Calculated properties

Crystal  System  Functional  Remark  Result
amorphous In-Ga-Zn oxide (In:Ga:Zn = 5:1:6)  O atom (of a hydroxyl; neighbours Zn at 2.09 Å (which has 4 O), In at 2.32 Å (6 O), In at 2.39 Å (5 O); H at 0.968 Å; 0.97 Å from the defect) at interstitial H (charge +1; as a hydroxyl; nearest metals Zn at 2.6 Å, In at 2.7 Å, In at 2.7 Å, In at 2.9 Å and Zn at 2.9 Å)  DFT (r2SCAN)  such values missed their lab check; a learned potential made the glass  electric quadrupole coupling constant C_Q of the O-17 nucleus -6.85 MHz; η (EFG) 0.41
amorphous InGaZnO4  O atom (bonded to 2 In, 1 Ga and 1 Zn; 3.57 Å from the defect) at an O vacancy (charge 0; the missing O was bonded to 1 In, 1 Ga and 1 Zn; nearest metals Zn at 1.7 Å, Ga at 1.7 Å, In at 2.5 Å, Ga at 2.6 Å and In at 2.9 Å)  DFT (r2SCAN)  such values missed their lab check; a learned potential made the glass; includes a lasting rearrangement of the glass  electric quadrupole coupling constant C_Q of the O-17 nucleus 1.40 MHz; η (EFG) 0.13
amorphous Ga-Zn oxide (Ga:Zn = 1:1)  O atom (bonded to 1 Ga and 3 Zn; to 1 Ga and 2 Zn without the defect; 3.38 Å from the defect) at an O vacancy (charge 0; the missing O was bonded to 1 Ga and 3 Zn; nearest metals Ga at 1.6 Å, Zn at 1.8 Å, Zn at 2.5 Å, Zn at 2.7 Å and Ga at 3.6 Å)  HSE06 on r2SCAN geometries  such values missed their lab check; a learned potential made the glass  electric quadrupole coupling constant C_Q of the O-17 nucleus 2.79 MHz
amorphous phase of In-Ga-Zn-O with 5:1:3 cation stoichiometry  O atom (bonded to 2 In and 2 Zn; 3.94 Å from the defect) at interstitial H (charge -1; as H on metal; nearest metals In at 1.8 Å, Zn at 1.9 Å, In at 2.3 Å, Ga at 2.5 Å and Zn at 3.4 Å)  DFT (r2SCAN)  such values missed their lab check; a learned potential made the glass; usually not the lowest form at this charge  electric quadrupole coupling constant C_Q of the O-17 nucleus -2.04 MHz; η (EFG) 0.87
amorphous In-Zn oxide (In:Zn = 1:2)  O atom (bonded to 1 In and 3 Zn; 3.93 Å from the defect) at an O vacancy (charge +2; the missing O was bonded to 3 In and 2 Zn; nearest metals Zn at 2.2 Å, In at 2.4 Å, In at 2.4 Å, Zn at 2.4 Å and In at 2.6 Å)  LAK on r2SCAN geometries  such values missed their lab check; a learned potential made the glass  electric quadrupole coupling constant C_Q of the O-17 nucleus 1.92 MHz
amorphous Ga2O3  O atom (bonded to 4 Ga; to 3 Ga without the defect; 3.08 Å from the defect) at an O vacancy (charge 0; the missing O was bonded to 4 Ga; nearest metals Ga at 1.4 Å, Ga at 2.0 Å, Ga at 2.1 Å, Ga at 2.2 Å and Ga at 3.4 Å)  DFT (r2SCAN)  such values missed their lab check; a learned potential made the glass  electric quadrupole coupling constant C_Q of the O-17 nucleus 4.00 MHz; η (EFG) 0.23
amorphous phase of In-Ga-Zn-O with 1:3:2 cation stoichiometry  O atom (bonded to 2 In, 1 Ga and 1 Zn at 2.02 to 2.31 Å), defect-free, quenched sample 1  r2SCAN with semicore states  such values missed their lab check; a learned potential made the glass  electric quadrupole coupling constant C_Q of the O-17 nucleus 3.14 MHz
amorphous phase of In-Ga-Zn-O with 3:1:1 cation stoichiometry  O atom (bonded to 4 In; 3.45 Å from the defect) at an O vacancy (charge 0; the missing O was bonded to 3 In and 1 Ga; nearest metals In at 2.1 Å, In at 2.1 Å, Ga at 2.2 Å, In at 2.4 Å and In at 2.6 Å)  HSE06 on r2SCAN geometries  such values missed their lab check; a learned potential made the glass; it may ionize in a larger cell  electric quadrupole coupling constant C_Q of the O-17 nucleus -2.85 MHz
amorphous phase of In-Ga-Zn-O with 1:1:2 cation stoichiometry  O atom (bonded to 1 Ga and 2 Zn; 2.73 Å from the defect) at interstitial H (charge -1; as a hydroxyl; nearest metals Zn at 2.3 Å, Zn at 2.4 Å, In at 2.5 Å, Zn at 2.8 Å and Zn at 3.1 Å)  LAK on r2SCAN geometries  such values missed their lab check; a learned potential made the glass; metals trap two of the electrons, and in HSE06 such forms are almost never as stable as charge +1  electric quadrupole coupling constant C_Q of the O-17 nucleus -3.92 MHz
amorphous phase of In-Ga-Zn-O with 1:1:4 cation stoichiometry  O atom (bonded to 2 In and 2 Zn; 3.17 Å from the defect) at an O vacancy holding one H (charge +1; as H on metal; the missing O was bonded to 1 In and 2 Zn; nearest metals Zn at 1.8 Å, In at 2.0 Å, Zn at 3.0 Å, Zn at 3.1 Å and Ga at 3.1 Å)  HSE06 on r2SCAN geometries  such values missed their lab check; a learned potential made the glass  electric quadrupole coupling constant C_Q of the O-17 nucleus 2.51 MHz
amorphous In-Zn oxide (In:Zn = 1:3)  O atom (bonded to 1 In and 3 Zn at 1.96 to 2.08 Å), defect-free, quenched sample 1  DFT (r2SCAN)  such values missed their lab check; a learned potential made the glass  electric quadrupole coupling constant C_Q of the O-17 nucleus 2.77 MHz; η (EFG) 0.45